GaCo8Fe4Ge3 (Pm-3m)
functional: r2SCAN
crystal density: 8.85 g/cm³
energy above the convex hull of competing phases: -3 meV per atom
cohesive energy: 4.66 eV per atom
density of states at the Fermi level: 0.17 per eV per atom